Simulation summary

r²SCAN run on Ti₂NiPt (Pmmn) finished: density = 10.06 g/cm3, energy relative to competing phases = 38 meV/atom, cohesive energy per atom = 5.62 eV atom⁻¹, DOS at the Fermi level = 0.76 per eV per atom
r2SCAN+rVV10 run on HgMo₂Te₄ (P-3m1) finished: density = 8.01 g/cm3, cohesive energy per atom = 3.46 eV atom⁻¹
r²SCAN run on Sc6Co8Ni8Si7 (Fm-3m) finished: density = 6.35 g/cm3, cohesive energy per atom = 5.19 eV atom⁻¹, DOS at the Fermi level = 0.767 per eV per atom
r2SCAN+rVV10 run on TlPaO₃ (Pm-3m) finished: density = 9.66 g/cm3, energy relative to competing phases = -43 meV/atom, cohesive energy per atom = 6.53 eV atom⁻¹
r²SCAN run on SmScSeS₂ (Pna2₁) finished: density = 4.93 g/cm3, energy relative to competing phases = -1 meV/atom
HSE06 run on DyAuS2 (R-3m) finished: density = 6.54 g/cm3
r²SCAN run on Hf7TiO16 (P1) finished: density = 9.78 g/cm3, energy relative to competing phases = 38 meV/atom, cohesive energy per atom = 7.65 eV atom⁻¹
r²SCAN run on anti-Ruddlesden-Popper Sr₄P₂O finished: density = 3.85 g/cm3, energy relative to competing phases = -30 meV/atom, cohesive energy per atom = 4.18 eV atom⁻¹
r²SCAN run on Nb₁₃Co₁₁Ge₁₂ (Pm) finished: density = 8.79 g/cm3, energy relative to competing phases = 131 meV/atom, cohesive energy per atom = 5.44 eV atom⁻¹, DOS at the Fermi level = 0.42 per eV per atom
r²SCAN run on TlV₄S₈ (R3m) finished: density = 3.64 g/cm3, energy relative to competing phases = 18 meV/atom, cohesive energy per atom = 4.43 eV atom⁻¹
r²SCAN run on sodium metasilicate (Cmc2₁) finished: density = 2.65 g/cm3, cohesive energy per atom = 5.11 eV atom⁻¹ [measured: density 2.61 g/cm³ (orthorhombic, 293 K)]
r²SCAN run on magnesium selenite (C2/c) finished: density = 3.67 g/cm3, energy relative to competing phases = -61 meV/atom, cohesive energy per atom = 4.34 eV atom⁻¹
r²SCAN run on Mn₂Rh₃AgIn₂ (Pmmn) finished: density = 9.88 g/cm3, energy relative to competing phases = 31 meV/atom, cohesive energy per atom = 4.20 eV atom⁻¹, DOS at the Fermi level = 0.31 per eV per atom
r²SCAN run on RbHf₂Zr₂N₅ (P6₃/mmc) finished: density = 8.56 g/cm3, energy relative to competing phases = 15 meV/atom, cohesive energy per atom = 6.58 eV atom⁻¹, DOS at the Fermi level = 0.15 per eV per atom
r2SCAN+rVV10 run on LiSr2Zn2As3 (P63/mmc) finished: density = 4.96 g/cm3, energy relative to competing phases = 14 meV/atom, cohesive energy per atom = 3.21 eV atom⁻¹
r2SCAN+U run on bismuth iron garnet (Bi₃Fe₅O₁₂) finished: density = 7.23 g/cm3, energy relative to competing phases = 13 meV/atom